Simulation summary

MgV2O4 (space group I-4)
functional: r2SCAN+U
E_f: -2.4 eV atom⁻¹

LiNi₂Cl₆ (space group Fdd2, no. 43)
functional: PBE
E_f: -0.8 eV atom⁻¹

LuFe₂O₄ (space group R3̄m, no. 166)
functional: r2SCAN
E_f: -2.4 eV atom⁻¹

Zr₆RhSn₂ (space group P6̄2m, no. 189)
functional: r2SCAN
E_f: -0.6 eV atom⁻¹

pyrite-type PtBi₂ (space group Pa3̄, no. 205)
functional: r2SCAN
E_f: -0.3 eV atom⁻¹

LiCaH₃ (space group R3̄c, no. 167)
functional: r2SCAN
E_f: -0.6 eV atom⁻¹

Ba₂Mn₃ZnAs₄ (space group C222, no. 21)
functional: r2SCAN
E_f: -0.9 eV atom⁻¹

RbTl₄Cl₅ (space group Pmn2₁, no. 31)
functional: r2SCAN+rVV10
E_f: -1.4 eV atom⁻¹

UTc₂Sb (space group Fm3̄m, no. 225)
functional: PBE
E_f: 0.0 eV atom⁻¹

MgMoO₄·H₂O (space group P1̄, no. 2)
functional: PBE
E_f: -1.9 eV atom⁻¹

Si₉Sb (space group P2/m, no. 10)
functional: r2SCAN+rVV10
E_f: 0.1 eV atom⁻¹

Na3Be2Ge3As (space group Cmcm)
functional: r2SCAN+rVV10
E_f: -0.2 eV atom⁻¹

Ba₃SnS₄ (space group R3m, no. 160)
functional: r2SCAN+rVV10
E_f: -2.0 eV atom⁻¹

La₄Pt₁₁Au₃ (space group R3̄m, no. 166)
functional: r2SCAN
E_f: -0.9 eV atom⁻¹

Ag2ZnCl4 (space group P21/m)
functional: r2SCAN
E_f: -0.9 eV atom⁻¹

BiMnO2Br (space group P4mm)
functional: r2SCAN+rVV10
E_f: -1.5 eV atom⁻¹

Cd₃AlSbTe₃ (space group R3m, no. 160)
functional: r2SCAN+D3
E_f: -0.4 eV atom⁻¹

CrRuO₄ (space group I4₁md, no. 109)
functional: r2SCAN
E_f: -1.7 eV atom⁻¹

Fe₄Co₃Ga (space group R3̄m, no. 166)
functional: r2SCAN
E_f: -0.2 eV atom⁻¹

α-MoB2 (space group P6/mmm)
functional: PBE
E_f: -0.3 eV atom⁻¹
lab value: formation enthalpy = -0.333 eV/atom (hexagonal, 298 K)

LuTl2 (space group I4/mmm)
functional: r2SCAN
E_f: -0.1 eV atom⁻¹

NaMn₃ZnAs₃ (space group R3̄m, no. 166)
functional: r2SCAN
E_f: -0.4 eV atom⁻¹

AlMoO₄ (space group C2/m, no. 12)
functional: r2SCAN
E_f: -2.6 eV atom⁻¹

Cs₂PtAu₂(CN)₄ (space group C2/m, no. 12)
functional: r2SCANh
E_f: -0.1 eV atom⁻¹

KBaIrP2 (space group Cmcm)
functional: PBE
E_f: -0.6 eV atom⁻¹

BaTl2Pb (space group P4/mmm), no spin
functional: r2SCAN+rVV10
E_f: -0.4 eV atom⁻¹

NaOH (space group Cmc2₁, no. 36)
functional: PBE
E_f: -1.3 eV atom⁻¹
lab value: NaOH (Cmcm): formation enthalpy = -425.61 kJ/mol, or -1.4704 eV/atom (298.15 K)

CrVN₂ (space group P4/mmm, no. 123)
functional: r2SCAN
E_f: -1.0 eV atom⁻¹

CuO (space group P4₂/mmc, no. 131)
functional: r2SCAN
E_f: -0.7 eV atom⁻¹
lab value: CuO (C2/c): formation enthalpy = -157 kJ/mol (298 K)

Mn₃CuC (space group Pm3̄m, no. 221)
functional: PBE
E_f: 0.1 eV atom⁻¹

Ti₆Ru₂Os₇Ge₅ (space group R3m, no. 160)
functional: r2SCAN
E_f: -0.5 eV atom⁻¹

Ir2SbAsTe2 (space group P21)
functional: r2SCAN
E_f: -0.5 eV atom⁻¹